Calculated properties

In-Zn-O in the amorphous phase (In:Zn at. ratio 1:1), O atom (neighbours Zn at 1.97 Å (which has 3 O), In at 2.08 Å (5 O), In at 2.11 Å (5 O), Zn at 2.30 Å (5 O); 2.43 Å from the defect) at an O vacancy holding one H (charge +1; as H on metal; the missing O was bonded to 1 In and 3 Zn; nearest metals Zn at 1.9 Å, Zn at 2.0 Å, Zn at 2.1 Å, Zn at 2.7 Å and In at 3.0 Å)
functional: r²SCAN
remark: not checked against measurements; a learned potential made the glass; includes a lasting rearrangement of the glass; without the cell's charged background, about 0.2 eV higher per unit of positive charge; with the core hole its sign may differ
initial-state contribution to the O 1s binding energy shift from the average over O atoms in the defect-free film: 0.38 eV
defect-induced initial-state shift in the O 1s binding energy of the same atom: 0.31 eV

amorphous In-Ga-Zn oxide (In:Ga:Zn = 1:1:2), O atom (bonded to 2 Ga and 1 Zn; 3.72 Å from the defect) at an O vacancy (charge 0; the missing O was bonded to 1 In, 1 Ga and 2 Zn; nearest metals Zn at 1.8 Å, Ga at 2.1 Å, In at 2.5 Å, Zn at 2.6 Å and Zn at 2.9 Å)
functional: r²SCAN
remark: not checked against measurements; a learned potential made the glass; with the core hole its sign may differ
initial-state contribution to the O 1s binding energy shift from the average over O atoms in the defect-free film: -0.32 eV
defect-induced initial-state shift in the O 1s binding energy of the same atom: -0.17 eV

underdense amorphous InGaZnO₄ of density 4.75 g/cm³, O atom (bonded to 1 In and 2 Ga; 2.97 Å from the defect) at an O vacancy (charge 0; the missing O was bonded to 1 In and 2 Zn; nearest metals In at 2.0 Å, Zn at 2.2 Å, Zn at 2.6 Å, Ga at 3.1 Å and Ga at 3.3 Å)
functional: r²SCAN
remark: not checked against measurements; a learned potential made the glass; includes a lasting rearrangement of the glass; with the core hole its sign may differ
initial-state contribution to the O 1s binding energy shift from the average over O atoms in the defect-free film: -0.03 eV
defect-induced initial-state shift in the O 1s binding energy of the same atom: 0.14 eV

amorphous oxide with a metal composition of In:Ga:Zn = 10:1:1, O atom (bonded to 3 In and 1 Zn; 3.29 Å from the defect) at interstitial H (charge +1; as a hydroxyl; nearest metals In at 2.6 Å, In at 2.6 Å, Ga at 2.7 Å, In at 3.1 Å and Zn at 3.2 Å)
functional: r²SCAN
remark: not checked against measurements; a learned potential made the glass; without the cell's charged background, about 0.2 eV higher per unit of positive charge; with the core hole its sign may differ
initial-state contribution to the O 1s binding energy shift from the average over O atoms in the defect-free film: 0.01 eV
defect-induced initial-state shift in the O 1s binding energy of the same atom: -0.02 eV

amorphous oxide with a metal composition of In:Ga:Zn = 1:1:4, O atom (bonded to 1 In, 1 Ga and 2 Zn; to 2 In, 1 Ga and 1 Zn without the defect; 2.93 Å from the defect) at an O vacancy holding one H (charge -1; as H on metal; the missing O was bonded to 1 Ga and 3 Zn; nearest metals Ga at 1.7 Å, Zn at 2.0 Å, Zn at 2.5 Å, Zn at 2.6 Å and Zn at 3.3 Å)
functional: r²SCAN
remark: not checked against measurements; a learned potential made the glass; it may ionize in a larger cell; metals trap two of the electrons, and in HSE06 such forms are almost never as stable as charge +1; includes a lasting rearrangement of the glass; without the cell's charged background, about 0.2 eV higher per unit of positive charge; with the core hole its sign may differ
initial-state contribution to the O 1s binding energy shift from the average over O atoms in the defect-free film: 0.25 eV
defect-induced initial-state shift in the O 1s binding energy of the same atom: -0.36 eV

In-Zn-O in the amorphous phase (In:Zn at. ratio 5:1), O atom (bonded to 3 In and 1 Zn; 4.00 Å from the defect) at an O vacancy holding two H (charge +2; as one H on metal and a hydroxyl; the missing O was bonded to 3 In; nearest metals In at 2.1 Å, In at 2.1 Å, In at 2.3 Å, In at 3.4 Å and In at 3.6 Å)
functional: r²SCAN
remark: not checked against measurements; a learned potential made the glass; includes a lasting rearrangement of the glass; without the cell's charged background, about 0.2 eV higher per unit of positive charge; with the core hole its sign may differ
initial-state contribution to the O 1s binding energy shift from the average over O atoms in the defect-free film: 0.22 eV
defect-induced initial-state shift in the O 1s binding energy of the same atom: 0.03 eV

amorphous oxide with a metal composition of In:Ga:Zn = 3:2:1, O atom (bonded to 2 Ga and 1 Zn; 3.37 Å from the defect) at an O vacancy holding one H (charge +1; as H on metal; the missing O was bonded to 2 In and 2 Ga; nearest metals In at 2.0 Å, Ga at 2.3 Å, In at 2.3 Å, Ga at 2.4 Å and In at 2.9 Å)
functional: r²SCAN
remark: not checked against measurements; a learned potential made the glass; without the cell's charged background, about 0.2 eV higher per unit of positive charge; with the core hole its sign may differ
initial-state contribution to the O 1s binding energy shift from the average over O atoms in the defect-free film: -0.33 eV
defect-induced initial-state shift in the O 1s binding energy of the same atom: 0.04 eV

amorphous oxide with a metal composition of In:Ga:Zn = 2:1:2, O atom (bonded to 3 In and 1 Ga; to 2 In and 1 Ga without the defect; 3.73 Å from the defect) at interstitial H (charge -1; as H on metal; nearest metals Zn at 1.6 Å, Ga at 1.8 Å, In at 3.0 Å, Zn at 3.5 Å and In at 3.5 Å)
functional: r²SCAN
remark: not checked against measurements; a learned potential made the glass; usually not the lowest form at this charge; includes a lasting rearrangement of the glass; without the cell's charged background, about 0.2 eV higher per unit of positive charge; with the core hole its sign may differ
initial-state contribution to the O 1s binding energy shift from the average over O atoms in the defect-free film: -0.30 eV
defect-induced initial-state shift in the O 1s binding energy of the same atom: 0.16 eV

amorphous oxide with a metal composition of In:Ga:Zn = 5:1:6, O atom (bonded to 1 Ga and 3 Zn; 2.76 Å from the defect) at an O vacancy holding one H (charge -1; as H on metal; the missing O was bonded to 1 In, 1 Ga and 1 Zn; nearest metals Ga at 1.6 Å, In at 2.2 Å, Zn at 2.9 Å, In at 3.3 Å and In at 3.5 Å)
functional: r²SCAN
remark: not checked against measurements; a learned potential made the glass; it may ionize in a larger cell; metals trap two of the electrons, and in HSE06 such forms are almost never as stable as charge +1; without the cell's charged background, about 0.2 eV higher per unit of positive charge; with the core hole its sign may differ
initial-state contribution to the O 1s binding energy shift from the average over O atoms in the defect-free film: 0.12 eV
defect-induced initial-state shift in the O 1s binding energy of the same atom: -0.12 eV

amorphous oxide with a metal composition of In:Ga:Zn = 1:4:1, O atom (bonded to 2 Ga and 1 Zn; to 3 Ga and 1 Zn without the defect; 3.44 Å from the defect) at interstitial H (charge -1; as a hydroxyl; nearest metals Ga at 2.4 Å, Ga at 2.5 Å, In at 2.6 Å, Ga at 2.7 Å and In at 2.9 Å)
functional: r²SCAN
remark: not checked against measurements; a learned potential made the glass; metals trap two of the electrons, and in HSE06 such forms are almost never as stable as charge +1; includes a lasting rearrangement of the glass; without the cell's charged background, about 0.2 eV higher per unit of positive charge; with the core hole its sign may differ
initial-state contribution to the O 1s binding energy shift from the average over O atoms in the defect-free film: -0.60 eV
defect-induced initial-state shift in the O 1s binding energy of the same atom: -0.92 eV

amorphous oxide with a metal composition of In:Ga:Zn = 2:2:1, O atom (bonded to 1 In, 1 Ga and 1 Zn; 1.69 Å from the defect) at interstitial H (charge +1; as a hydroxyl; nearest metals Ga at 2.3 Å, Ga at 2.5 Å, Zn at 2.6 Å, In at 2.7 Å and Zn at 3.2 Å)
functional: r²SCAN
remark: not checked against measurements; a learned potential made the glass; without the cell's charged background, about 0.2 eV higher per unit of positive charge; with the core hole its sign may differ
initial-state contribution to the O 1s binding energy shift from the average over O atoms in the defect-free film: 0.55 eV
defect-induced initial-state shift in the O 1s binding energy of the same atom: 0.66 eV

amorphous In-Ga-Zn oxide (In:Ga:Zn = 3:1:2), O atom (bonded to 2 In, 1 Ga and 1 Zn; 2.88 Å from the defect) at interstitial H (charge -1; as H on metal; nearest metals In at 1.8 Å, Zn at 1.8 Å, In at 2.8 Å, Zn at 2.8 Å and Zn at 3.0 Å)
functional: r²SCAN
remark: not checked against measurements; a learned potential made the glass; usually not the lowest form at this charge; includes a lasting rearrangement of the glass; without the cell's charged background, about 0.2 eV higher per unit of positive charge; with the core hole its sign may differ
initial-state contribution to the O 1s binding energy shift from the average over O atoms in the defect-free film: 0.66 eV
defect-induced initial-state shift in the O 1s binding energy of the same atom: 0.09 eV

Ga-Zn-O in the amorphous phase (Ga:Zn at. ratio 5:1), O atom (bonded to 3 Ga; 2.64 Å from the defect) at interstitial H (charge +1; as a hydroxyl; nearest metals Ga at 2.4 Å, Ga at 2.6 Å, Ga at 2.6 Å, Ga at 2.8 Å and Ga at 3.4 Å)
functional: r²SCAN
remark: not checked against measurements; a learned potential made the glass; includes a lasting rearrangement of the glass; without the cell's charged background, about 0.2 eV higher per unit of positive charge; with the core hole its sign may differ
initial-state contribution to the O 1s binding energy shift from the average over O atoms in the defect-free film: 0.19 eV
defect-induced initial-state shift in the O 1s binding energy of the same atom: -0.07 eV

Ga-Zn-O in the amorphous phase (Ga:Zn at. ratio 1:2), O atom (bonded to 2 Ga and 1 Zn; 3.09 Å from the defect) at an O vacancy (charge 0; the missing O was bonded to 1 Ga and 2 Zn; nearest metals Zn at 1.4 Å, Ga at 1.5 Å, Zn at 2.2 Å, Ga at 3.2 Å and Ga at 3.5 Å)
functional: r²SCAN
remark: not checked against measurements; a learned potential made the glass; with the core hole its sign may differ
initial-state contribution to the O 1s binding energy shift from the average over O atoms in the defect-free film: -0.24 eV
defect-induced initial-state shift in the O 1s binding energy of the same atom: -0.19 eV

amorphous In-Ga-Zn oxide (In:Ga:Zn = 1:2:1), O atom (bonded to 1 In, 1 Ga and 1 Zn; 2.37 Å from the defect) at an O vacancy holding two H (charge 0; as two H on metals; the missing O was bonded to 3 In; nearest metals In at 2.1 Å, In at 2.1 Å, In at 2.1 Å, Ga at 3.2 Å and Zn at 3.7 Å)
functional: r²SCAN
remark: not checked against measurements; a learned potential made the glass; with the core hole its sign may differ
initial-state contribution to the O 1s binding energy shift from the average over O atoms in the defect-free film: -0.36 eV
defect-induced initial-state shift in the O 1s binding energy of the same atom: 0.06 eV

In-Ga-O in the amorphous phase (In:Ga at. ratio 1:1), O atom (bonded to 3 In; 3.05 Å from the defect) at an O vacancy holding two H (charge 0; as two H on metals; the missing O was bonded to 1 In and 2 Ga; nearest metals Ga at 1.9 Å, Ga at 2.0 Å, In at 2.2 Å, In at 3.5 Å and Ga at 3.7 Å)
functional: r²SCAN
remark: not checked against measurements; a learned potential made the glass; with the core hole its sign may differ
initial-state contribution to the O 1s binding energy shift from the average over O atoms in the defect-free film: -0.28 eV
defect-induced initial-state shift in the O 1s binding energy of the same atom: 0.09 eV

In-Zn-O in the amorphous phase (In:Zn at. ratio 1:3), O atom (bonded to 2 In and 2 Zn; 2.90 Å from the defect) at an O vacancy (charge +2; the missing O was bonded to 2 In and 2 Zn; nearest metals In at 1.6 Å, Zn at 2.8 Å, In at 2.8 Å, Zn at 3.2 Å and Zn at 3.2 Å)
functional: r²SCAN
remark: not checked against measurements; a learned potential made the glass; includes a lasting rearrangement of the glass; without the cell's charged background, about 0.2 eV higher per unit of positive charge; with the core hole its sign may differ
initial-state contribution to the O 1s binding energy shift from the average over O atoms in the defect-free film: 0.33 eV
defect-induced initial-state shift in the O 1s binding energy of the same atom: 0.29 eV

amorphous In-Zn oxide (In:Zn = 2:1), O atom (bonded to 3 In and 1 Zn; 3.44 Å from the defect) at interstitial H (charge -1; as a hydroxyl; nearest metals Zn at 2.6 Å, In at 2.7 Å, In at 2.8 Å, Zn at 2.9 Å and In at 3.1 Å)
functional: r²SCAN
remark: not checked against measurements; a learned potential made the glass; it may ionize in a larger cell; metals trap two of the electrons, and in HSE06 such forms are almost never as stable as charge +1; without the cell's charged background, about 0.2 eV higher per unit of positive charge; with the core hole its sign may differ
initial-state contribution to the O 1s binding energy shift from the average over O atoms in the defect-free film: 0.25 eV
defect-induced initial-state shift in the O 1s binding energy of the same atom: -0.47 eV

amorphous oxide with a metal composition of In:Ga:Zn = 1:3:6, O atom (bonded to 4 Zn; 3.17 Å from the defect) at an O vacancy holding one H (charge +1; as H on metal; the missing O was bonded to 1 In, 1 Ga and 2 Zn; nearest metals Ga at 1.9 Å, Zn at 2.0 Å, Zn at 2.4 Å, In at 2.8 Å and Zn at 3.6 Å)
functional: r²SCAN
remark: not checked against measurements; a learned potential made the glass; without the cell's charged background, about 0.2 eV higher per unit of positive charge; with the core hole its sign may differ
initial-state contribution to the O 1s binding energy shift from the average over O atoms in the defect-free film: 0.15 eV
defect-induced initial-state shift in the O 1s binding energy of the same atom: 0.18 eV

amorphous In-Ga-Zn oxide (In:Ga:Zn = 2:1:3), O atom (bonded to 2 In, 1 Ga and 1 Zn; 3.83 Å from the defect) at an O vacancy holding one H (charge +1; as H on metal; the missing O was bonded to 1 In and 2 Zn; nearest metals Zn at 2.0 Å, Zn at 2.2 Å, In at 2.5 Å, Zn at 3.0 Å and In at 3.1 Å)
functional: r²SCAN
remark: not checked against measurements; a learned potential made the glass; without the cell's charged background, about 0.2 eV higher per unit of positive charge; with the core hole its sign may differ
initial-state contribution to the O 1s binding energy shift from the average over O atoms in the defect-free film: 0.23 eV
defect-induced initial-state shift in the O 1s binding energy of the same atom: -0.25 eV

amorphous oxide with a metal composition of In:Ga:Zn = 1:3:2, O atom (bonded to 2 In, 1 Ga and 1 Zn; 3.05 Å from the defect) at interstitial H (charge -1; as H on metal; nearest metals In at 1.7 Å, Zn at 1.9 Å, Ga at 2.3 Å, Ga at 2.9 Å and In at 3.3 Å)
functional: r²SCAN
remark: not checked against measurements; a learned potential made the glass; usually not the lowest form at this charge; without the cell's charged background, about 0.2 eV higher per unit of positive charge; with the core hole its sign may differ
initial-state contribution to the O 1s binding energy shift from the average over O atoms in the defect-free film: 0.10 eV
defect-induced initial-state shift in the O 1s binding energy of the same atom: 0.13 eV

glassy In₂O₃, O atom (bonded to 4 In; 2.98 Å from the defect) (the higher in shift of 2 such) at an O vacancy holding one H (charge +1; as H on metal; the missing O was bonded to 3 In; nearest metals In at 2.3 Å, In at 2.7 Å, In at 2.8 Å, In at 2.8 Å and In at 3.6 Å)
functional: r²SCAN
remark: not checked against measurements; a learned potential made the glass; without the cell's charged background, about 0.2 eV higher per unit of positive charge; with the core hole its sign may differ
initial-state contribution to the O 1s binding energy shift from the average over O atoms in the defect-free film: 0.26 eV
defect-induced initial-state shift in the O 1s binding energy of the same atom: -0.05 eV

glassy Ga₂O₃, O atom (neighbours Ga at 1.87 Å (which has 4 O), Ga at 1.88 Å (5 O), Ga at 1.89 Å (4 O); 2.4 Å from the defect) at an O vacancy (charge 0; the missing O was bonded to 4 Ga; nearest metals Ga at 1.5 Å, Ga at 1.8 Å, Ga at 2.3 Å, Ga at 2.3 Å and Ga at 3.4 Å)
functional: r²SCAN
remark: not checked against measurements; a learned potential made the glass; with the core hole its sign may differ
initial-state contribution to the O 1s binding energy shift from the average over O atoms in the defect-free film: 0.46 eV
defect-induced initial-state shift in the O 1s binding energy of the same atom: 0.67 eV

amorphous In-Ga-Zn oxide (In:Ga:Zn = 4:1:1), O atom (neighbours Ga at 1.96 Å (which has 4 O), Zn at 2.01 Å (4 O), In at 2.05 Å (4 O); 1.81 Å from the defect) at an O vacancy (charge +2; the missing O was bonded to 3 In and 1 Ga; nearest metals Ga at 1.6 Å, In at 2.1 Å, In at 2.5 Å, In at 2.8 Å and In at 3.3 Å)
functional: r²SCAN
remark: not checked against measurements; a learned potential made the glass; without the cell's charged background, about 0.2 eV higher per unit of positive charge; with the core hole its sign may differ
initial-state contribution to the O 1s binding energy shift from the average over O atoms in the defect-free film: 0.38 eV
defect-induced initial-state shift in the O 1s binding energy of the same atom: 0.46 eV